crystal & space group & method & remark & total energy with respect to the Pm structure [meV atom⁻¹] \\
\hline
ordered Si0.5Ge0.5 & P63/mmc & optB86b-vdW & doubtful: it includes the strain energy of another functional's geometry & 323.1 \\
wurtzite carborundum & - & GGA-PBE & - & -838.3 \\
ordered CdSe0.25Te0.75 & R3m & GGA-PBEsol & - & 0.02 \\
ordered Si0.5Sn0.5 & F-43m & GGA-PBE & - & -22.10 \\